Simulation summary

Q: What does PBEsol give for BeZnS$_{2}$ in P$\bar{4}$m2?
A: The single-crystal elastic constant C13 is 67.18 GPa, the single-crystal elastic constant C33 is 133.3 GPa, the single-crystal elastic constant C44 is 60.66 GPa, the ν$_{VRH}$ is 0.274, the polycrystalline longitudinal sound velocity is 6.565 km/s and the transverse wave speed c$_{T}$ in a polycrystalline solid is 3.664 km/s.

Task: estimate the PET-OMAD-S (machine-learned potential) result for Hf2N2S in P-3m1 (at 12 GPa).
Answer: volume per atom 13.1 Å^3/atom

Task: estimate the PBEsol result for TiAgAl$_{2}$ in P$\bar{6}$m2.
Answer: volume per atom 16.1 Å^3/atom

Task: estimate the LDA result for Ag$_{3}$In in P$\bar{3}$m1.
Answer: calculated energy band gap 0.00 eV

Task: estimate the PW91 result for magnesium germanium nitride in R$\bar{3}$m (under biaxial strain of +3% in the (0001) plane, other dimensions fixed).
Answer: orientationally averaged effective hole mass (harmonic average) 0.474 m_0, energy relative to the unstrained structure 26.36 meV per atom and average of the two in-plane principal stresses (tension taken as positive) 13.71 GPa

Task: estimate the r²SCAN result for zinc silicon nitride in R3m (remark: doubtful: it includes the strain energy of another functional's geometry).
Answer: ΔE$_{f}$ -0.67 eV atom⁻¹

Task: estimate the PBEsol result for boron nitride in F$\bar{4}$3m (under 2 GPa pressure).
Answer: a-axis lattice constant 3.601 angstrom, crystal density 3.530 g/cm^3, mean NN distance 1.559 angstrom, minimum first-shell distance around B 1.559 angstrom, longest center-to-vertex distance in the B coordination polyhedron 1.559 angstrom and volume strain ε$_{V}$ -0.513 %
When BN (cubic (fcc), F-43m) at ambient pressure is measured, a = 3.615 Å. When BN (zincblende, F-43m) at ambient pressure is measured, the density is 3.49 g/cm³ (ceramic, sintered compact).

Task: estimate the MACE-MPA-0 (machine-learned potential) result for Li2CaGeO4 in I-42m.
Answer: ΔE$_{f}$ -2.39 eV atom⁻¹

Task: estimate the PBEsol result for wurtzite aluminum nitride in P6$_{3}$mc (uniaxial [11$\bar{2}$0] strain of -0.75%).
Answer: Voigt–Reuss–Hill shear modulus 119.6 GPa, polycrystalline Young's modulus (Hill) 300.3 GPa, energy relative to the unstrained structure 0.605 meV per atom, applied uniaxial stress (σ > 0 for tension) -2.420 GPa and ν$_{VRH}$ 0.256
As measured, unstrained AlN (P63mc) has a shear modulus of 127 GPa (ceramic), a Young's modulus of 340 GPa (98% AlN ceramic) and a Poisson's ratio of 0.25 (ceramic, hot-pressed).

Task: estimate the PET-OMAD-S (machine-learned potential) result for TiTa$_{2}$NbGe$_{4}$ in I$\bar{4}$m2.
Answer: volume per atom 17.4 Å^3/atom

Q: What does r²SCAN give for copper gallium sulfide in R$\bar{3}$m?
A: The orientationally averaged effective hole mass (harmonic average) is 0.634 m_0.
In the lab, CuGaS2 (phase not stated) shows a hole mass of 0.69 m_e (average).

Task: estimate the PBEsol result for InB$_{3}$N$_{4}$ in P$\bar{4}$3m (under biaxial strain of +1.5% in the (001) plane, other dimensions fixed).
Answer: calculated energy band gap 3.20 eV